Task: estimate the r²SCAN result for Co substituting for Si in C40 CrSi2 in P6222 (1 in 18).
Answer: cell parameter a 4.398 angstrom, unit-cell parameter c 6.268 angstrom, average nearest-neighbor distance at the 10-coordinate dopant site 2.483 angstrom and volume change per atom 0.561 %

Q: What does GGA-PBEsol give for a cobalt-for-copper substitution (Co_Cu) (site 1 of 2) in Cu₂NiPt in I4̄m2, #119 (dopant: Co, 6.25%)?
A: The cell parameter a is 3.666 angstrom, the unit-cell parameter c is 7.188 angstrom, the average nearest-neighbor distance at the 12-coordinate dopant site is 2.563 angstrom and the volume change per atom is -0.159 %.

Task: estimate the HSE result for CdSiPAs in Cc.
Answer: cell parameter a 8.211 angstrom, unit cell dimension b 8.212 angstrom, unit-cell parameter c 6.700 angstrom, crystallographic density Dx 4.535 g cm⁻³, avg. NN distance rNN 2.361 angstrom and interaxial angle β in the conventional cell 127.0 degrees

Q: What does r²SCAN give for Zr2TaRh in P4/mmm?
A: The cell parameter a is 3.296 angstrom, the unit-cell parameter c is 6.976 angstrom, the crystallographic density Dx is 10.22 g cm⁻³, the avg. NN distance rNN is 2.880 angstrom and the smallest interatomic separation is 2.848 angstrom.